compound; system; method; remark; result
initially clean Si(100)-p(2×2) buckled-dimer surface with Cl at a coverage of 10.2 × 10¹⁴ cm⁻²; one impact of a neutral 25 eV Ar atom, incident along the normal, aimed at a point 0.1 Å from the middle of the widest gap between the top atoms, on a line that passes 0.29 Å from Cl 1.1 Å below the top and 0.60 Å from Si 3.0 Å below the top, slab at 0 K; DFT (r2SCAN); "not checked against measurements; one trajectory, not a mean"; net impact-induced energy change after slab relaxation, counting departed species at rest and taking the unimpacted slab plus free projectile as zero 4.35 eV
bare (100) face of Si0.5Ge0.5 reconstructed into a p(2×2) pattern of tilted dimers; one impact of a neutral 25 eV Ar atom, incident along the normal, aimed at a point 0.1 Å from the middle of the widest gap between the top atoms, on a line that passes 0.51 Å from Ge 2.9 Å below the top and 1.52 Å from Ge 4.3 Å below the top, slab at 0 K; PBEsol on r2SCAN geometries; "not checked against measurements; one trajectory, not a mean; too near zero to tell its sign"; net impact-induced energy change after slab relaxation, counting departed species at rest and taking the unimpacted slab plus free projectile as zero -0.02 eV
fluorinated (-111) surface of monoclinic HfO2 with 18.3 fluorine atoms per square nanometer; one impact of a neutral 50 eV Ar atom, incident along the normal, on a line that passes 1.14 Å from F 1.0 Å above the top and 1.30 Å from Hf 0.5 Å below the top, slab at 0 K; RPBE on r2SCAN geometries; "not checked against measurements; one trajectory, not a mean"; lasting energy change (of the relaxed slab holding the Ar and whatever left it, at rest, over the untouched slab and the free projectile) 6.67 eV
W(100) without adsorbates; one impact of a neutral 15 eV He atom, incident along the normal, on a line that passes 1.46 Å from W at the top and 1.59 Å from W at the top, slab at 0 K; DFT (r2SCAN); "not checked against measurements; one trajectory, not a mean; too near zero to tell its sign"; net impact-induced energy change after slab relaxation, counting departed species at rest and taking the unimpacted slab plus free projectile as zero 0.00 eV